{"compound": "isolated Rb⁰–Ta⁰ atom pair", "system": "lowest electronic state found, positive if the Ta end is positive", "method": "scalar-relativistic r2SCAN", "electric dipole moment at an internuclear distance of 0.8 Å [D]": -2.16, "electric dipole moment at an internuclear distance of 0.9 Å [D]": -1.46, "electric dipole moment at an internuclear distance of 1 Å [D]": -1.32, "electric dipole moment at an internuclear distance of 1.1 Å [D]": -0.88, "electric dipole moment at an internuclear distance of 1.2 Å [D]": -0.69, "electric dipole moment at an internuclear distance of 1.3 Å [D]": -0.45}
{"compound": "gaseous TaCl5", "method": "PBE0-D3(BJ)", "dipole moment (magnitude) [D]": 0.01, "highest occupied molecular orbital energy [eV]": -9.15, "calculated HOMO-LUMO gap [eV]": 5.49, "zero-point energy [kJ mol⁻¹]": 17.2, "absolute entropy at 298 K and standard pressure [J/(mol K)]": 399}